First-principles data

[SCAN+rVV10] BaPbBiTaO6 (Cm, No. 8): ΔHf = -2.4 eV/atom
[AM05] TaWMo2P4 (Pmm2, No. 25) (remark: doubtful: it includes the strain energy of another functional's geometry): ΔHf = -0.7 eV/atom
[MACE-MPA-0 (machine-learned potential)] Sc6InBi2S3 (C2/m, No. 12): ΔHf = -1.2 eV/atom
[TM] HfRuI6 (P-31m, No. 162) (remark: doubtful: it includes the strain energy of another functional's geometry): ΔHf = -0.9 eV/atom
[GGA-PBEsol] YMoN3 (Cmcm): ΔHf = -1.0 eV/atom
[GGA-PBEsol] In7As4Sb3 (R3m): ΔHf = -0.1 eV/atom
[r²SCAN] MgBeSn2As4 (I-4, No. 82): ΔHf = -0.3 eV/atom
[DFT-LDA] PdSn (Pnma, No. 62) (remark: doubtful: it includes the strain energy of another functional's geometry): ΔHf = -0.6 eV/atom
[HSE] Y3InO (Pm-3m, No. 221): ΔHf = -1.5 eV/atom
[GGA-PBEsol] Ge5C (P21): ΔHf = 0.5 eV/atom
[HSE] Cr2MoVN4 (P3m1, No. 156): ΔHf = -0.4 eV/atom
[HSE] Li2SrGeS4 (I-42m, No. 121): ΔHf = -1.4 eV/atom